With PBEsol+SOC, we obtain for the MnFeNiGa(1 1 0) surface [No. 216] (slab thickness = 4.0 Å) a vacuum work function of 4.41 eV. Calculations on the Ta(0 0 1) surface [No. 229] (slab thickness = 14.8 Å) with DFT (PBEsol) yield a vacuum work function of 3.88 eV. Experimentally, it has a work function of 4.15 eV (single crystal, (001) face). With HSEsol, we obtain for a two-dimensional (2D) nanosheet of TaSnPtS6 [No. 8] (1-layer) (remark: doubtful) a vacuum work function of 5.35 eV. Calculations on the CaRuAsF(1 0 0) surface [No. 129] (slab thickness = 8.1 Å) with vdW-DF3-opt1 yield a vacuum work function of 3.99 eV.